{"formula": "BaCoS2O8", "sg": "R-3", "case": "neutral missing cobalt atom, 48-atom cell", "xc": "HSE06", "remark": "doubtful", "calculated widest gap near the Fermi level [eV]": 2.053}
{"formula": "TeAsI", "sg": "P21/m", "case": "neutral arsenic-on-iodine antisite defect, 24-atom cell", "xc": "r2SCAN+rVV10", "calculated widest gap near the Fermi level [eV]": 1.187, "calculated gap between filled and empty levels [eV]": 0.000}
{"formula": "FeBi2HfO6", "sg": "P21/c", "case": "substitutional lead impurity at the bismuth site, 1 in 8", "xc": "revPBE0", "remark": "doubtful: the result may owe much to the strain of another method's geometry", "calculated widest gap near the Fermi level [eV]": 1.000, "calculated gap between filled and empty levels [eV]": 1.000}
{"formula": "In3Ga4P6As", "sg": "Cm", "xc": "evGW@r2SCAN", "calculated widest gap near the Fermi level [eV]": 1.822, "calculated gap between filled and empty levels [eV]": 1.822}